Crystal  Symmetry  System  Functional  Result  observed
CdZnSSe  P3m1, no. 156  point defect Sb_Cd, 11.1% Sb  DFT-PBE  unit cell dimension a 4.066 Å; c 6.987 Å; doped-site bond distance d_avg, averaged over the 4 nearest neighbours 2.757 Å; relative change in mean atomic volume 1.174 %  -
ZrTi3N4  Pm-3m  -  DFT-r2SCAN  unit cell dimension a 4.350 Å  -
rutile ZnF2  -  -  DFT-PBE  unit cell dimension a 4.803 Å; c 3.185 Å; density 4.673 g/cm^3; average nearest-neighbour interatomic distance 2.067 Å; minimum distance between any two atoms 2.067 Å  a = 4.7, c = 3.13 Å (rutile), density = 4.9 g/cm³ (tetragonal)
L12 Ni3Fe  Pm-3m, no. 221  point defect Co_Ni, 1 in 24  DFT-PBE  unit cell dimension a 3.540 Å; doped-site bond distance d_avg, averaged over the 12 nearest neighbours 2.500 Å; relative change in mean atomic volume -0.077 %  -